First-principles data

compound	symmetry	case	functional	remark	result
hydroxylated m-HfO$_{2}$($\bar{1}$11) with 2.3 terminal and 2.3 bridging OH groups per nm²	-	band of the bend of OH bonded to two Hf (the highest in wavenumber of 5 such; one mode per cell) at the reacting site before the step O-H* + RuCp2 → O-Ru(C5H5)* + CpH, 1.3 nm² supercell	DFT (PBEsol)	such values missed their lab check in r2SCAN+rVV10	harmonic frequency 1146 1/cm
alpha-Al$_{2}$O$_{3}$	R$\bar{3}$c, No. 167	$\mathrm{Ta_{Al}}$, charge -1, spin 3/2, about C3 symmetry, nucleus: Ta with 6 O at 2.11 to 2.16 Å, part of the defect and with the most spin	r2SCAN on HSE06 geometries	transition-metal guests' couplings missed their lab check; the orbital term is left out, and may be large; the isotropic part lacks core polarization; in a test radical the isotropic part was over 25% off the all-electron value	anisotropic hf constant b(¹⁸¹Ta) (defined by A∥ = a + 2b) -0.89 MHz
α-cristobalite SiO$_{2}$(101) surface with 4.9 single silanol groups per nm²	-	band of the C-H stretch of CH bonded to two C and Ru (4 modes per cell) at the reacting site before the step O-Ru(EtCp)* + N2H4 → O-Ru(NHNH2)* + EtCpH (earlier: Ru(EtCp)(dmpd) binds at O-H and loses dmpd as Hdmpd; dmpd = 2,4-dimethylpentadienyl), 1.6 nm² supercell	DFT (PBEsol)	not checked against measurements; another conformer than in r2SCAN+rVV10	IR intensity per cell from the dynamic dipole normal to the surface 1.7 km/mol